Calculated properties

formula & symmetry & method & energy of formation [eV per atom] \\
\hline
monoclinic ZnAl$_2$SnN$_4$ & Pc & DFT-r2SCAN & -0.86 \\
tetragonal Li$_2$Zn$_3$Ge$_3$O$_4$N$_4$ & P$\bar{4}$ & DFT-HSE06 & -1.08 \\
rhombohedral Si$_2$OS$_3$ & R$\bar{3}$ & r2SCAN+rVV10 & -1.28 \\
corundum-type Mg$_4$Ta$_2$O$_9$ & P$\bar{3}$c1 & DFT-r2SCAN & -3.10 \\
orthorhombic zinc tin nitride & Pmc2$_1$ & r2SCAN+rVV10 & -0.15 \\
trigonal Cu$_2$SnSiSe$_4$ & P3$_1$21 & r2SCANh & -0.38 \\
tetragonal Sn$_{13}$O$_{24}$ & P4$_2$/m & DFT-r2SCAN & -1.80 \\
trigonal TiNb$_2$C$_3$ & P$\bar{3}$m1 & DFT-r2SCAN & -0.77 \\
monoclinic BaWO$_3$F$_2$ & P2$_1$ & DFT-r2SCAN & -3.10 \\
LaScO3 & R3c & PBE0 & -3.68 \\
rhombohedral InGaTe$_2$ & R3m & HSE06+D3 & -0.36 \\
monoclinic KBa$_{11}$Ru$_3$OsH$_{24}$O$_3$F & Pm & DFT-r2SCAN & -1.01 \\